a-SiO$_2$ (4.1 OH/nm²), band of the rock of CH3 bonded to C (mixed with the C-C stretch of CH3 bonded to C; one mode per cell) at the reacting site before the step (O)2Hf(NEtMe)2* + H2O → (O)2Hf(NEtMe)(OH)* + HNEtMe (earlier: Hf(NEtMe)4 binds at O-H and loses NEtMe as HNEtMe, then the grafted group loses NEtMe as HNEtMe to another O-H), cell area 1.5 nm²; rev-vdW-DF2 (remark: not checked against measurements; one small patch, and a learned potential made the glass); infrared intensity per cell for polarization perpendicular to the surface: 21 km/mol